Calculated properties

Task: estimate the r2SCAN+rVV10 result for I4/mmm Sr2ZnN2(001) on P-4m2 InGaAs2(001) [zincblende (100)].
Answer: work of separation W$_{sep}$ 1.01 J/m^2, shortest distance across the interface 1.84 Å and interface dipole barrier -2.15 eV

Q: What does r2SCAN give for Cd in contact with a-Al$_{2}$O$_{3}$ (remark: a learned potential made the glass)?
A: The work function Φ of the detached electrode is 3.88 eV and the rigid work of separation is 0.479 J/m^2.

Task: estimate the r2SCAN+rVV10 result for a film of Ta$_{2}$B(001) (I4/mcm) on SrO(100) (Fm$\bar{3}$m) (remark: this method failed a lab check: work of separation).
Answer: work of separation W$_{sep}$ 1.19 J/m^2

Task: estimate the HSE06 with r2SCAN's spin-orbit shift result for PtSeS on HfSe2.
Answer: computed E$_{g}$(HfSe$_{2}$) 1.13 eV and computed E$_{g}$(PtSeS) 2.11 eV

Q: What does r2SCAN give for NaBeSb (P63/mmc)?
A: The bulk modulus K is 37 GPa.

Q: What does r2SCAN+rVV10 give for a film of Fe$_{2}$B(101) (I4/mcm) on Fe$_{3}$Al(100) (Fm$\bar{3}$m)?
A: The work of separation W$_{sep}$ is 4.54 J/m^2, the shortest distance across the interface is 2.03 Å and the work function difference (Fe$_{2}$B minus Fe$_{3}$Al) is 0.181 eV.

Q: What does r2SCAN+rVV10 give for a film of NbIr(101) (P4/mmm) on BaZrO$_{3}$(100) (Pm$\bar{3}$m), fit 3?
A: The shortest distance across the interface is 2.01 Å and the interface dipole barrier is 1.54 eV.

Task: estimate the r2SCAN+rVV10 with HSE06 band edges result for P4/nmm SnO(001) on F-43m BN(110).
Answer: valence band offset ΔE$_{v}$ (positive if lower in BN) 2.19 eV and conduction band offset ΔE$_{c}$ (positive if lower in BN) -3.36 eV

Task: estimate the r2SCAN+rVV10 with HSE06 band edges result for Ir(001) deposited on TiO$_{2}$(101) (anatase type).
Answer: n-type Schottky barrier height 0.443 eV

Q: What does r2SCAN+rVV10 give for a film of TlBiTe$_{2}$(0001) (R$\bar{3}$m) on Al$_{2}$O$_{3}$(0001) (R$\bar{3}$c)?
A: The work of separation W$_{sep}$ is 0.720 J/m^2, the shortest distance across the interface is 2.54 Å and the interface dipole barrier is -1.13 eV.

Task: estimate the r2SCAN+rVV10 result for a film of Mo(110) (Im$\bar{3}$m) on PtS$_{2}$(0001) (P$\bar{3}$m1).
Answer: shortest distance across the interface 2.35 Å and interface dipole barrier -0.720 eV

Task: estimate the r2SCAN+rVV10 with HSE06 band edges result for the Ga$_{2}$Se$_{3}$(010) (Cc)/C(110) (Fd$\bar{3}$m) heterojunction, fit 2.
Answer: valence band offset ΔE$_{v}$ (positive if lower in C) 0.590 eV and conduction band offset ΔE$_{c}$ (positive if lower in C) -2.66 eV

Task: estimate the r2SCAN+rVV10 result for I-43d Th3P4(100) on Fdd2 Ba3P4(110).
Answer: work of separation W$_{sep}$ 1.11 J/m^2, shortest distance across the interface 2.91 Å and interface dipole barrier 0.873 eV

Q: What does r2SCAN+rVV10 with HSE06 band edges give for the GaAs(110) (F$\bar{4}$3m)/LaOF(100) (P4/nmm) heterojunction?
A: The valence band offset ΔE$_{v}$ (positive if lower in LaOF) is 3.23 eV and the conduction band offset ΔE$_{c}$ (positive if lower in LaOF) is -1.86 eV.

Q: What does r2SCAN+rVV10 give for a film of KLuS$_{2}$(10$\bar{1}$4) (R$\bar{3}$m) on Si(110) (Fd$\bar{3}$m)?
A: The work of separation W$_{sep}$ is 0.811 J/m^2, the shortest distance across the interface is 2.27 Å and the interface dipole barrier is -1.93 eV.

Q: What does r2SCAN+rVV10 with HSE06 band edges give for a Cu(100) (Fm$\bar{3}$m)/InNbO$_{4}$(010) (P2/c) stack (remark: this method failed a lab check: a barrier's change between two metals on one substrate)?
A: The n-type Schottky barrier height is 1.42 eV and the p-type Schottky barrier height is 3.45 eV.